DFT results

crystal, space group, theory, remark, mean distance from the As site to its 8 nearest neighbours [Å]
AsPO4, #63, HSE06, doubtful: the result may have an error that comes from the set-up or the analysis, 2.424
As2TlO4F, #12, PBEsol, -, 2.405